Calculated properties

- titanium copper oxide TiCu$_3$O$_4$ [Cm], (010) slab, 5.9 Å film: r2SCAN conduction band minimum below the vacuum level 5.59 eV
- Pb$_7$S$_5$Se$_2$ [P$\bar{1}$], (010) slab, 8.5 Å film: HISS computed smallest direct gap 1.214 eV